{"formula": "cubic Mn3Co", "sg": "Fm-3m, #225", "case": "(110) face, t_film = 4.0 Å", "xc": "PBEsol+DMFT", "theoretical energy gap [eV]": 0.00}
{"formula": "monoclinic InSbTe3", "sg": "P2/m, #10", "xc": "r²SCAN+D3(BJ)", "cell length a [Å]": 7.354, "b-axis lattice constant [Å]": 4.248, "lattice parameter c [Å]": 10.50, "density [g/cm3]": 6.449, "mean nearest-neighbour distance [Å]": 2.968, "β angle of the conventional unit cell [deg]": 103.5}
{"formula": "MoW2O8", "sg": "Amm2", "case": "N substituting for O (site 2 of 6), 12.5% N", "xc": "HSEsol", "D(E) averaged from about 0.4 eV below to about 0.4 eV above EF [states/eV per atom]": 0.101}
{"formula": "monoclinic Ag2Zn3Ga2", "sg": "C2/m, #12", "case": "(001) face, t_film = 13.0 Å", "xc": "r²SCAN+SOC", "remark": "doubtful: it includes the strain energy of another functional's geometry", "E_surf [J/m2]": 0.65}
{"formula": "trigonal NbTi2C3", "sg": "P-3m1, #164", "case": "neutral interstitial H (H(i)), supercell of 24 atoms", "xc": "HSE06 hybrid DFT", "D(E) averaged from about 0.4 eV below to about 0.4 eV above EF [states/eV per atom]": 0.205}
{"formula": "Rh2Pd3", "case": "(0001) thin film, ~11 Å thick ({111} of the parent cubic lattice), outermost Rh replaced by Cu", "xc": "r2SCAN meta-GGA", "D(E) averaged from about 0.2 eV below to about 0.2 eV above EF [states/eV per atom]": 1.026}
{"formula": "YPd2Si2", "sg": "I4/mmm", "case": "(100) surface, 6.1 Å film", "xc": "DFT (PBEsol)", "D(E) averaged from about 0.2 eV below to about 0.2 eV above EF [states/eV per atom]": 0.649}
{"formula": "KInGe2O6", "sg": "C2/c", "case": "P substituting for O (site 2 of 3), 1 in 24", "xc": "r²SCAN+D3(BJ)-ATM", "total spin moment ms of the cell [μ_B]": 1, "largest single-site spin moment (m_max) [μ_B]": 0.438}